Calculated properties

When the initial uptake of SiH2I2 after the inhibitor aniline (100 Pa; a layer with a one-molecule gap in each cell wherever it stays) on bare W(110) against amorphous Si$_{3}$N$_{4}$ having 4.3 NH$_{2}$ and 4.3 NH sites per nm² (precursor partial pressure 10 Pa) is calculated with transition-state theory on rev-vdW-DF2//r²SCAN+rVV10 (no better than guessing on published processes) (remark: this method missed its lab check on sticking probabilities; first steps on ideal surfaces, not a film's selectivity; one patch of a glass that a learned potential made; the slab has a lower form; this approach missed its lab check on selectivity; uptake on W(110) may be too high), the decadic logarithm of the uptake rate ratio r(W(110))/r(Si$_{3}$N$_{4}$) at 250 °C is 2.2, the decadic logarithm of the uptake rate ratio r(W(110))/r(Si$_{3}$N$_{4}$) at 400 °C is 3.1 and the decadic logarithm of the uptake rate ratio r(W(110))/r(Si$_{3}$N$_{4}$) at 550 °C is 3.5.